Simulation summary

TiSnSe₄ in C2/m, monoclinic by LDA (remark: doubtful: it includes the strain energy of another functional's geometry) => energy of formation -0.64 eV per atom
CsMgCuSe₂ in Cmme, orthorhombic by r²SCAN => energy of formation -1.12 eV per atom
YCuZn5 in P4/mmm by PET-OMat-S (machine-learned potential) => energy of formation -0.18 eV per atom
V₂PdGa in P4/mmm, tetragonal by HSE (remark: doubtful: it includes the strain energy of another functional's geometry) => energy of formation -0.35 eV per atom